First-principles data

Formula  Symmetry  System  Method  Remark  Result
InGaZnO₄ in the amorphous state  -  Ga atom (bonded to 4 O at 1.83 to 1.90 Å), defect-free quenched configuration #4  LAK on r2SCAN geometries  such values missed their lab check; a learned potential made the glass; the sign means little, as η is near 1  ⁷¹Ga NMR quadrupolar coupling parameter C_Q -14.7 MHz
ordered Hf₀.₅Zr₀.₅O₂  Pc  V_O-V_Hf associate, polar orthorhombic phase, Hf and Zr in alternate (001) planes, charge -3, spin 1/2, on the O site with 2 Hf and 1 Zr at a mean 2.11 Å, about C1 symmetry, nucleus: Hf with 6 O at 2.02 to 2.23 Å, 3.54 Å from the atom with the most spin  r2SCAN on HSE06 geometries  hardly checked against measurements for such a metal; the isotropic part lacks core polarization  ¹⁷⁷Hf isotropic hyperfine parameter a_iso 106 MHz; ¹⁷⁷Hf anisotropic hyperfine parameter b (A∥ = a + 2b) 9.81 MHz
4H-SiC (P63mc) doped with phosphorus to 3.0×10²¹ cm⁻³ (6.25% of the silicon sites)  -  ordered neutral k-site dopants, 4 C neighbors, undoped-host lattice (r2SCAN), site sym. 3m, w/o SOC  LAK on r2SCAN geometries  the same calculation in HSE06 missed its lab check; another form is close in energy, and other methods may prefer it  optical m* for n-type carriers 0.529 m_e; plasma energy Ep without background dielectric screening 2.81 eV
indium-doped Si₃Ge (P-4m2) containing 7.5×10²⁰ cm⁻³ of substitutional In_Ge (6.25% of that sublattice)  -  ordered alloy phase, periodic dopants in the neutral charge state, undoped r2SCAN lattice vectors, spin-orbit effects omitted  TASK on r2SCAN geometries  the same calculation in HSE06 missed its lab check  calculated change in Eg with doping (host-like valence edge to host-like conduction edge) -0.110 eV
Cl interstitial in amorphous In-Ga-Zn-O (In:Ga:Zn = 1:3:2)  -  charge -1, as a chloride ion, with Cl bonded to Ga at 2.42 Å, In at 2.70 Å, Zn at 2.78 Å  DFT (r2SCAN)  a learned potential made the glass  highest harmonic LVM wavenumber of the defect in a rigid host 254 cm⁻¹; Bader charge of that Cl -0.68 e
HNMe2 adsorbed on Ge(100)-(2×1), with one OH and one H on each dimer, and every OH on the same side of the row  -  molecularly adsorbed at 0.78 per nm²  ωB97M-V//r2SCAN+rVV10  not checked against measurements  energy of adsorption, negative when adsorption is favorable -0.74 eV
L21 Cu₂HfAl  -  -  r2SCAN + Boltzmann transport with electron-phonon scattering  this method missed its lab check on Hall coefficients for a constant mean free path  ordinary low-field Hall coefficient RH at 295 K (negative for electrons) -2.43 ×10⁻¹⁰ m³/C; Hall mobility limited by electron-phonon scattering at T = 295 K 19 cm2/V·s
excess carbon atom in a-Ti₄₂Si₈N₅₀  -  mean of the supercells, without zero-point correction  DFT (r2SCAN)  not checked against measurements; a site's energy may be too low, if the glass itself settled; a learned potential made the glass  solution energy at the most stable site (per atom, from diamond) -0.50 eV
AlI on Al/Ni-terminated NiAl(110) in the presence of preadsorbed oxygen (10.7 × 10¹⁴ atoms/cm²)  -  periodic surface cell of 0.94 square nanometres  rev-vdW-DF2  the surface itself rearranges  d_min(Al–Ni), adsorbate Al to surface Ni 2.76 angstrom; shortest aluminum-aluminum bond from adsorbate to surface 2.85 angstrom; internal Al-I bond length of the adsorbate 2.48 angstrom
SiH₂F₂ on Mo(321)  -  -  optB88-vdW//rev-vdW-DF2  the same calculation in rev-vdW-DF2 missed its lab check; some starts fell apart, so it may be short-lived  Ead (negative = bound) -1.91 eV; E_f [HF(g)/SiH₄(g)/H₂(g) reference] -4.50 eV
fluorinated wurtzite ZnO(10-10), with 11.9 F per nm²  -  reaction Zn* + 2 F* + 2 pyridine(g) → Zn vacancy + ZnF2(py)2(g) (py = pyridine) at a top Zn atom (originally bonded to 4 F and 1 O), 1.34 nm² cell  r2SCAN+rVV10  not checked against measurements; the surface is metastable, as it has a lower form  overall energy of reaction per atom etched 0.57 eV
phase change ZnCl₂ (solid) → ZnCl₂ (gas)  -  framework structure, space group P21/c, 12 formula units per primitive cell  rev-vdW-DF2  this method missed its lab check on differences between like compounds  zero-point energy difference (gas − solid) -2.4 kJ/mol
gaseous (CF3)2CO⁺  -  doublet, cation of: hexafluoroacetone  ωB97X-D3(BJ)  -  maximum Hirshfeld atomic spin population for C 0.13; Hirshfeld Nα − Nβ for the O atom 0.41
Ga₂O₃ in the amorphous state  -  O atom (bonded to 3 Ga; 3.73 Å from the defect) at interstitial H (charge -1; as a hydroxyl; nearest metals Ga at 2.4 Å, Ga at 2.5 Å, Ga at 2.5 Å, Ga at 2.6 Å and Ga at 2.7 Å)  LAK on r2SCAN geometries  such values missed their lab check; a learned potential made the glass; metals trap two of the electrons, and in HSE06 such forms are almost never as stable as charge +1; includes a lasting rearrangement of the glass  ¹⁷O C_Q 4.80 MHz
Mo(110)/ScAl(110) interface (bcc Mo, CsCl-type ScAl)  -  layers listed bottom to top, 9:4 commensurate supercell, up to 0.4% strain, close-packed directions misaligned by 19° between successive crystals  RPBE  the same calculation in r2SCAN missed its lab check; an idealized interface  work of adhesion between lower molybdenum and upper ScAl 3.03 J m⁻²
gas-phase ligand-exchange reaction WCl₅ + Zn(C₂H₅)₂ → W(C₂H₅)Cl₄ + Zn(C₂H₅)Cl  -  -  r2SCAN-D4//ωB97X-D3(BJ)  not checked against measurements; strong spin-orbit coupling is left out  ΔH‡ (298 K, doublet path, vs. separated reactants) -24.5 kJ/mol
gas-phase reaction InMe2(GeH3) → InMe2 + GeH3  -  -  a collision-limit estimate on CCSD(T)//PBE0-D3(BJ)  not checked against measurements  log10(k∞,max/s⁻¹) at 200 °C -11.5; log10(k∞,max/s⁻¹) at 300 °C -6.5; log10(k∞,max/s⁻¹) at 400 °C -3.0
4H-silicon carbide  -  Cr_Si defect, 4H polytype, charge 0, spin 1, on the quasi-cubic site of Si, about C3v symmetry, nucleus: Si with 4 C at 1.88 to 1.90 Å, 3.12 Å from the atom with the most spin, mean of 3 alike  PBEsol on HSE06 geometries  the isotropic part lacks core polarization  isotropic hyperfine interaction with the ²⁹Si nucleus -15.8 MHz; anisotropic ²⁹Si hyperfine constant b (A∥ = a + 2b) -1.19 MHz
homogeneous gas reaction in which Rh(CH₂CHCH₂)(CO)₂ oxidatively adds NH₃ to afford RhH(CH₂CHCH₂)(NH₂)(CO)₂  -  -  r2SCAN-D4//ωB97X-D3(BJ)  the same calculation in ωB97M-V missed its lab check on activation energies  ΔH‡(298 K) relative to separated reactants on the singlet surface 145.4 kJ/mol
reaction Al(hfac)(CH3)* → Al(hfac)* + CH3* on Rh(111)  -  hfac: hexafluoroacetylacetonate  rev-vdW-DF2  -  stretched Al-C bond length in the TS geometry (bond breaking) 2.87 angstrom; magnitude of the imaginary vibrational wavenumber at the saddle point, slab kept rigid 127 cm⁻¹; q_ads(TS), net Bader charge 0.25 e; E_ZPE(TS) − E_ZPE(IS) -0.04 eV
amorphous HfO₂ sandwiched between TiN(001) electrodes  -  O atom (bonded to 3 Hf at 2.12 to 2.42 Å and 1 Ti at 2.14 Å; 2.5 Å from the defect's centre; 2.2 Å into the amorphous HfO2 from the electrode's outer plane) at an O vacancy (4.3 Å into the amorphous HfO2 from the electrode's outer plane) in a stack  r2SCAN ΔSCF  atoms' shifts narrowly missed their lab check; one small model of the interface; the stack has a lower, rebuilt form; the shift's zero is unsure by a few tenths of an eV  O 1s BE shift (reference: mean peak position in defect-free amorphous HfO₂, 3–5.5 Å from the metal) -0.39 eV
gas-phase dissociation V(OiPr) → V + OiPr  -  -  PBE0-D3(BJ)//ωB97X-D3(BJ)  not checked against measurements; a ground state's spin is unsure  0 K bond dissociation energy 4.20 eV
gas-phase dissociative ionization e⁻ + AsH2(SiMe3) → AsH(SiMe3)⁺ (rearranged) + H + 2 e⁻  -  -  r2SCAN-D4//ωB97X-D3(BJ)  not checked against measurements  0 K thermochemical threshold energy 10.45 eV
amorphous In-Ga-Zn-O (In:Ga:Zn = 1:4:1)  -  Ga atom (neighbours O at 1.82, 1.87 and 1.89 Å; nearest metal Ga at 2.97 Å; 1.66 Å from the defect) with the most spin in its sphere at an O vacancy (charge +1; the missing O was bonded to 3 Ga and 1 Zn; nearest metals Ga at 1.7 Å, Ga at 2.0 Å, Ga at 2.4 Å, Zn at 2.6 Å and Ga at 3.6 Å)  HSE06 on r2SCAN geometries  not checked against measurements; a learned potential made the glass; this method's Ga and In couplings were 30 to 70% too small in two measured radicals; the isotropic part lacks core polarization; this form is never the stable one in HSE06  isotropic component of the ⁶⁹Ga hyperfine coupling tensor 1797 MHz; smallest-magnitude principal component of the ⁶⁹Ga HFC tensor 1725 MHz; intermediate-magnitude principal component of the gallium-69 hyperfine interaction 1731 MHz; largest-magnitude principal component of the gallium-69 hyperfine interaction 1934 MHz